r²SCAN predicts that Sc on Al's site in GaAl7N8 (space group Cm) (an ordered alloy, on the 2a site with 4 N neighbours at a mean 1.90 Å) has a scandium Bader net charge at a total defect charge of 0 of 1.89 e.
r²SCAN predicts that Sc on Zn's site in Zn4SeS3 (space group P-43m) (an ordered alloy) has a scandium Bader net charge at a total defect charge of +1 of 1.84 e.
r²SCAN gives scandium incorporated on the zirconium sublattice (ScZr) in orthorhombic perovskite O3PbZr (space group Pbam, no. 55) (remark: this charge state isn't settled) a scandium Bader net charge at a total defect charge of +1 of 2.13 e and a scandium Bader net charge at a total defect charge of -1 of 2.11 e.
r2SCAN+rVV10 predicts that a neutral Sc atom on Al's site in hydrogen-terminated AlN(0001) surface (75% H coverage of the top-layer atoms, lateral cell area 1.00 nm²) (remark: includes a rearrangement of the surface) has a Bader charge of the Sc atom (in the top atomic layer (a covered site)) of 1.96 e, a Bader charge of the Sc atom (in the top atomic layer (a threefold site)) of 1.94 e, a Bader partial charge on scandium in the 3rd atomic layer of 1.88 e and a Bader charge of Sc in layer 5 of 1.89 e.